With r2SCAN+rVV10 and r2SCAN, we obtain for HgAg2SiTeS3 in No. 8 a single-crystal elastic constant C44 of 21.5 GPa, a single-crystal elastic constant C55 of 16.1 GPa, a single-crystal elastic constant C66 of 9.1 GPa, a single-crystal elastic constant C15 of 0.4 GPa, a single-crystal elastic constant C25 of 1.7 GPa and a single-crystal elastic constant C35 of 0.9 GPa.
With r²SCAN, we obtain for La2TeO6 (lanthanum orthotellurate) in No. 19 a single-crystal elastic constant C11 of 193 GPa, a single-crystal elastic constant C12 of 88.7 GPa, a single-crystal elastic constant C13 of 96.4 GPa, a single-crystal elastic constant C22 of 172 GPa, a single-crystal elastic constant C23 of 74.8 GPa and a single-crystal elastic constant C33 of 167 GPa.